[r2SCAN] La3PdAg2 (space group Cmmm): elastic constant C44 = 13.8 GPa, elastic constant C55 = 18.0 GPa, elastic constant C66 = 11.6 GPa
[r2SCAN] Ca2YGa4 (space group Immm): elastic constant C11 = 74.9 GPa, elastic constant C12 = 26.5 GPa, elastic constant C13 = 32.1 GPa, elastic constant C22 = 133 GPa, elastic constant C23 = 30.8 GPa, elastic constant C33 = 97.2 GPa
[r2SCAN+rVV10] CdSb6S8I4 (space group P-1): elastic constant C24 = 1.7 GPa, elastic constant C25 = -3.0 GPa, elastic constant C26 = 2.3 GPa, elastic constant C34 = -0.7 GPa, elastic constant C35 = 4.3 GPa, elastic constant C36 = 0.8 GPa
[r2SCAN] AgSbSO2F6 (space group P2_1/c): elastic constant C46 = 0.7 GPa
[r2SCAN+rVV10] C15H12N4 (space group P-1): elastic constant C45 = -0.6 GPa, elastic constant C46 = -2.0 GPa, elastic constant C56 = 1.0 GPa
[r2SCAN] Y4Rh2Au (space group R-3m): elastic constant C11 = 123 GPa, elastic constant C12 = 69.5 GPa, elastic constant C13 = 71.1 GPa, elastic constant C33 = 114 GPa, elastic constant C44 = 44.2 GPa, elastic constant C14 = 14.0 GPa
[r2SCAN] Ba6SrIn2 (space group C2/m): elastic constant C44 = 9.5 GPa, elastic constant C55 = 3.0 GPa, elastic constant C66 = 11.1 GPa, elastic constant C15 = 0.0 GPa, elastic constant C25 = -0.9 GPa, elastic constant C35 = 0.5 GPa
[r2SCAN] K3LiSi4 (space group Pnma): elastic constant C44 = 4.3 GPa, elastic constant C55 = 9.9 GPa, elastic constant C66 = 6.1 GPa
[r2SCAN] LaRuGe2Si (space group I4mm): elastic constant C11 = 191 GPa, elastic constant C12 = 57.4 GPa, elastic constant C13 = 73.1 GPa, elastic constant C33 = 180 GPa, elastic constant C44 = 55.7 GPa, elastic constant C66 = 53.7 GPa
[r2SCAN] Y3Ga4Ge2 (space group C2/m): elastic constant C46 = -5.4 GPa
[r2SCAN] magnesium hydrogen selenite (space group P2_1/c): elastic constant C11 = 97.1 GPa, elastic constant C12 = 15.7 GPa, elastic constant C13 = 21.2 GPa, elastic constant C22 = 58.8 GPa, elastic constant C23 = 40.5 GPa, elastic constant C33 = 71.2 GPa
[r2SCAN] Sc4PdAgGa2 (space group R-3m): elastic constant C11 = 153 GPa, elastic constant C12 = 74.5 GPa, elastic constant C13 = 57.7 GPa, elastic constant C33 = 172 GPa, elastic constant C44 = 28.5 GPa, elastic constant C14 = -18.4 GPa
[r2SCAN] MgAgZnGa2 (space group Cmcm): elastic constant C44 = 32.4 GPa, elastic constant C55 = 12.0 GPa, elastic constant C66 = 19.2 GPa
[r2SCAN+rVV10] C14H11NO3 (space group P2_1): elastic constant C11 = 25.9 GPa, elastic constant C12 = 4.3 GPa, elastic constant C13 = 4.0 GPa, elastic constant C22 = 15.2 GPa, elastic constant C23 = 6.3 GPa, elastic constant C33 = 14.8 GPa
[r2SCAN] uranium dodecaboride (space group Fm-3m): elastic constant C11 = 489 GPa, elastic constant C12 = 106 GPa, elastic constant C44 = 268 GPa
[r2SCAN] NaCaLuH6 (space group P-6): elastic constant C11 = 98.2 GPa, elastic constant C12 = 27.2 GPa, elastic constant C13 = 21.6 GPa, elastic constant C33 = 137 GPa, elastic constant C44 = 41.2 GPa
[r2SCAN+rVV10] CdZnTe2 (space group Cm): elastic constant C11 = 80.2 GPa, elastic constant C12 = 27.2 GPa, elastic constant C13 = 34.0 GPa, elastic constant C22 = 74.7 GPa, elastic constant C23 = 36.9 GPa, elastic constant C33 = 72.5 GPa
[r2SCAN] BaCa2Au4 (space group Immm): elastic constant C44 = 23.9 GPa, elastic constant C55 = 14.6 GPa, elastic constant C66 = 27.7 GPa
[r2SCAN] NiAlSi (space group Pnma): elastic constant C11 = 244 GPa, elastic constant C12 = 88.2 GPa, elastic constant C13 = 112 GPa, elastic constant C22 = 249 GPa, elastic constant C23 = 113 GPa, elastic constant C33 = 231 GPa
[r2SCAN] Cd2(SO4)(OH)2 (space group C2/c): elastic constant C46 = 0.1 GPa
[r2SCAN] La2InSbO7 (space group Imma): elastic constant C44 = 88.1 GPa, elastic constant C55 = 78.3 GPa, elastic constant C66 = 73.5 GPa
[r2SCAN] BaPd2Ga2 (space group C2/c): elastic constant C44 = 22.8 GPa, elastic constant C55 = 15.7 GPa, elastic constant C66 = 14.8 GPa, elastic constant C15 = 0.7 GPa, elastic constant C25 = 2.2 GPa, elastic constant C35 = 1.2 GPa
[r2SCAN] Hf2MoPt (space group P4/mmm): elastic constant C11 = 274 GPa, elastic constant C12 = 163 GPa, elastic constant C13 = 120 GPa, elastic constant C33 = 301 GPa, elastic constant C44 = 61.0 GPa, elastic constant C66 = 66.5 GPa
[r2SCAN] La2Pt3ZnGa4 (space group P-4m2): elastic constant C11 = 157 GPa, elastic constant C12 = 83.7 GPa, elastic constant C13 = 104 GPa, elastic constant C33 = 155 GPa, elastic constant C66 = 11.7 GPa
[r2SCAN] Ti2ZnN (space group P63/mmc): elastic constant C11 = 316 GPa, elastic constant C12 = 75.9 GPa, elastic constant C13 = 81.0 GPa, elastic constant C33 = 273 GPa, elastic constant C44 = 88.5 GPa
[r2SCAN+rVV10] silver telluride (space group P-3m1): elastic constant C11 = 96.9 GPa, elastic constant C12 = 60.6 GPa, elastic constant C13 = 18.0 GPa, elastic constant C33 = 37.1 GPa, elastic constant C44 = 7.9 GPa, elastic constant C14 = 10.2 GPa
[r2SCAN] ErB2C2 (space group P4/mbm): elastic constant C11 = 546 GPa, elastic constant C12 = 229 GPa, elastic constant C13 = 38.0 GPa, elastic constant C33 = 246 GPa, elastic constant C44 = 94.8 GPa, elastic constant C66 = 183 GPa
[r2SCAN] FeCo4Ni7 (space group P-1): elastic constant C11 = 400 GPa, elastic constant C12 = 149 GPa, elastic constant C13 = 104 GPa, elastic constant C22 = 370 GPa, elastic constant C23 = 123 GPa, elastic constant C33 = 417 GPa
[r2SCAN+U] Ba2V3O9 (space group P2_1): elastic constant C44 = 33.4 GPa, elastic constant C55 = 34.8 GPa, elastic constant C66 = 37.2 GPa, elastic constant C15 = -0.6 GPa, elastic constant C25 = -2.5 GPa, elastic constant C35 = -3.3 GPa
[r2SCAN] La2YGa (space group Cmcm): elastic constant C44 = 16.0 GPa, elastic constant C55 = 28.8 GPa, elastic constant C66 = 31.7 GPa
[r2SCAN] CsOsC3O3Cl3 (space group P2_1/c): elastic constant C44 = 4.8 GPa, elastic constant C55 = 3.9 GPa, elastic constant C66 = 3.6 GPa, elastic constant C15 = 3.1 GPa, elastic constant C25 = -0.5 GPa, elastic constant C35 = 2.2 GPa
[r2SCAN] Ni5PtZn2 (space group Cmmm): elastic constant C11 = 250 GPa, elastic constant C12 = 171 GPa, elastic constant C13 = 174 GPa, elastic constant C22 = 256 GPa, elastic constant C23 = 167 GPa, elastic constant C33 = 243 GPa